{"compound": "tetragonal CuGaCl4", "space_group": "P-42c", "method": "r2SCAN", "volume [Å³/atom]": 51.9}
{"compound": "boron-doped silicon grown at 1200 °C with a dopant concentration of 10^20 cm⁻³", "method": "VASP (PBEsol)", "log10 of the holes per cm³": 20.00, "log10 of the compensating charge per cm³": 13.26, "supersaturation [eV]": -0.0857}
{"compound": "hexagonal Er2CuP2", "space_group": "P6_3/mmc", "method": "r2SCAN", "formation energy [eV/atom]": -1.44}
{"compound": "rhombohedral NaBaH3", "space_group": "R-3c", "method": "r2SCAN", "theoretical least direct gap [eV]": 3.41}
{"compound": "(001)-oriented tetragonal HfSiAs surface", "space_group": "P4/nmm", "method": "r2SCAN", "surface energy [J/m2]": 0.82}
{"compound": "monoclinic YRuSi2", "space_group": "P2_1/m", "method": "r2SCAN", "net magnetic moment [μB/atom]": 0.00}
{"compound": "HfO2: polar orthorhombic HfO2 with 1 O, 1 Y and 2 H added, and 1 Hf removed, in charge state +1, structure c98054", "method": "Our DFT code (PBEsol)", "energy from the start [eV]": 0.14}
{"compound": "NC–Si–O–Si–H dimer structure strained by +2%", "method": "r2SCAN ΔSCF with a full core hole", "N 1s shift [eV]": -0.93, "Si 2p shift of the left atom [eV]": 1.46}
{"compound": "Si–5% Ge alloy with gallium doping of 10^18.1 cm⁻³, grown at 650 °C under a hydrogen partial pressure of 10^−1 bar and post-annealed at 300 °C", "method": "VASP (PBEsol)", "remark": "in holes, at the solubility limit", "log10 of the doping limit per cm³": 19.37}
{"compound": "threefold F beside two Sc in HfO2, 2.3 nm on 1 nm of SiO2 with a dipole of +0.2 V", "method": "VASP (HSE06 single points, Freysoldt)", "binding energy [eV]": 0.888, "log10 of the threshold drift in mV": -1.33, "log10 of the gate leakage in A/cm²": -2.59, "log10 of the telegraph noise in µV": 2.01}
{"compound": "hexagonal BaAlSi", "space_group": "P6_3/mmc", "method": "PBE", "net magnetic moment [μB/atom]": 0.00}
{"compound": "H–Si–O–Si–OH dimer configuration", "method": "PBE", "strain and crowding energy [eV per dimer]": -0.09}
{"compound": "Be-doped (10^19 cm⁻³) GaAs alloyed with 45% AlAs and grown at 900 °C with an anion share of 0.65", "method": "Our DFT code (r2SCAN)", "remark": "in holes, at the solubility limit", "log10 of the doping limit per cm³": 20.45}
{"compound": "Mg3Rh8Tl4Sn3", "space_group": "R-3m", "method": "r2SCAN", "formation energy [eV/atom]": -0.37}
{"compound": "cubic YTiPt2", "space_group": "Fm-3m", "method": "PBE", "formation energy [eV/atom]": -0.85}
{"compound": "monoclinic YCBr", "space_group": "C2/m", "method": "r2SCAN+D4", "density [g/cm³]": 4.60, "states at Fermi level [per eV per atom]": 0.24}
{"compound": "hexagonal Hf5GaGe3", "space_group": "P6_3/mcm", "method": "r2SCAN", "volume [Å³/atom]": 18.3}
{"compound": "BaPt2B2C", "space_group": "I4/mmm", "method": "r2SCAN", "volume [Å³/atom]": 14.2}
{"compound": "SnSe with Ag impurities at 10^20.25 cm⁻³, grown at 495 °C under conditions corresponding to 0.5 on a scale from anion-poor (0) to anion-rich (1)", "method": "VASP (PBEsol with hybrid band edges)", "remark": "in holes, at the solubility limit", "log10 of the doping limit per cm³": 18.19}
{"compound": "(110)-oriented orthorhombic Ag11Sb surface", "space_group": "Cmcm", "method": "r2SCAN", "work function [eV]": 4.19}
{"compound": "monoclinic InCl (indium monochloride)", "space_group": "Cm", "method": "r2SCAN", "theoretical least direct gap [eV]": 2.27}
{"compound": "Cu–0.185% Zr with a grain size of 75 nm and Σ5(310) grain boundaries", "method": "Our DFT code (PBE) with saddles", "activation energy of the metal in the covered boundary [eV]": 1.35, "solute left in the grains [at%]": 0.032, "segregation energy [eV]": -1.63, "log10 of the lifetime in hours": 6.35}
{"compound": "tetragonal RbBr2F", "space_group": "P4/nmm", "method": "DD-r2SCANH with spin-orbit coupling", "excess of the least direct gap over the band gap by DD-r2SCANH [eV]": 0.00}
{"compound": "cubic In3TaSe4", "space_group": "I-43m", "method": "HSE06", "theoretical band gap [eV]": 2.18}